Simulation summary

| Crystal | Symmetry | System | Theory | Remark | Result |
|---|---|---|---|---|---|
| P42/nmc tetragonal HfO2 containing 18.8% titanium on the metal sites | - | fully relaxed, single Hf26Ti6O64 SQS | DFT (LDA) | not checked against measurements; the tetragonal cell is distorted, and is tetragonal only on average | shortest lattice parameter of the pseudocubic cell 4.969 Å; intermediate edge length of the pseudocubic cell 4.980 Å; maximum pseudocubic lattice parameter 5.135 Å |
| bcc elemental tantalum | - | V_Ta-mediated Mg_Ta diffusion, path: the lowest for long-range travel | RPBE | a rival form or path lies close; the same calculation in PBEsol missed its lab check | pressure derivative of the migration barrier, dE_m/dP 0.6 Å³; minimum ∂E_m/∂ε_biax over orientations, (110) plane, tensile strain positive -56 meV/%; strain derivative of the migration barrier for biaxial strain in the (110) plane (tensile positive), maximum over orientations 47 meV/%; lowest (signed) strain coefficient of the migration energy among orientations, under uniaxial tension along [100] -3 meV/%; largest (most positive) strain coefficient of the migration energy among orientations, under uniaxial tension along [100] 1 meV/% |
| Ta–O bond scission in TaO(OH)2-OTaO(OH)2, a molecular model of Ta2O5, via acidic hydrolysis with H3O⁺ in water | - | 3 additional explicit water molecules, 1 M etchant, hydrolysis | r²SCAN-D4/SMD//B3LYP-D4 | this method missed its lab check; includes the metal's uptake of water; the metal may hold too few waters; forms with a further bridge, which can be much lower, were left out | complexation free energy at 25 °C (reactant complex minus separated reactants) -76.9 kJ/mol; free energy barrier to Ta–O bond breaking measured from the isolated reactants at 25 °C -1.5 kJ/mol; Gibbs energy ΔG of the post-reactive complex relative to the reactants at infinite separation (25 °C) -8.0 kJ/mol |
| C54 titanium disilicide | Fddd | (101) top surface, current along [10-1], single crystal, fully diffuse surfaces, axes chosen so that a < b < c | r²SCAN + a Boltzmann size-effect model | not checked against measurements; its bulk resistivity comes from a calculation that missed its lab check | resistivity of a 5 nm wide square wire at 295 K 32.1 μΩ·cm; resistivity of a 10 nm wide square wire at 295 K 22.0 μΩ·cm; resistivity of a 20 nm wide square wire at 295 K 16.6 μΩ·cm |
| LuPdGa | Pnma | r2SCAN structure, axes b < a < c | DFT-r2SCAN | - | ρλ along the a axis at constant λ 10.9 ×10⁻¹⁶ Ω m²; ρ₀λ product along b (constant mean free path approximation) 12.4 ×10⁻¹⁶ Ω m²; ρλ along the c axis at constant λ 22.3 ×10⁻¹⁶ Ω m²; ratio λ/⟨σ⟩ of mean free path to direction-averaged conductivity (constant λ) 13.8 ×10⁻¹⁶ Ω m² |
| amorphous SiO2 with a methylated surface, used as a model of SiOCH, having 2.8 Si-CH3 and 1.4 OH per square nanometer | - | reaction O-H* + Hf(MeCp)2Me2 → O-Hf(MeCp)2Me* + CH4 (Hf(MeCp)2Me2 = dimethylbis(methylcyclopentadienyl)hafnium), surface cell area 1.45 nm², p = 10 Pa | transition-state theory on optB88-vdW//r²SCAN+rVV10 | r2SCAN+rVV10 missed its lab check on sticking probabilities; one patch of a glass that a learned potential made; the slab may have a lower form | Arrhenius parameter E_a for the rate constant from the adsorbed state at 250 °C 0.36 eV; log10 of the first-order rate constant for reaction of the adsorbed species, in s⁻¹, at 250 °C 7.8; common logarithm of the rate coefficient for the reverse process (per second) at 250 °C -12.9; log10 of the fraction of impinging molecules that react at 250 °C -1.2 |
| an isolated pair of neutral Cu and Pb atoms | - | lowest electronic state found, head-on collision, by centre-of-mass energy | scalar-relativistic MP2 | not checked against measurements; lacks spin-orbit coupling, which matters here | internuclear separation at closest approach for E = 1 eV 1.905 Å; internuclear separation at closest approach for E = 3 eV 1.807 Å; internuclear separation at closest approach for E = 10 eV 1.624 Å; internuclear separation at closest approach for E = 30 eV 1.403 Å; internuclear separation at closest approach for E = 100 eV 1.147 Å; internuclear separation at closest approach for E = 300 eV 0.911 Å |
| dissociative electron attachment to gas-phase InH3(C2H4) yielding H⁻ and InH2(C2H4) | - | - | CCSD(T)//ωB97X-D3(BJ) | not checked against measurements | thermochemical threshold E_th(0 K) 2.31 eV |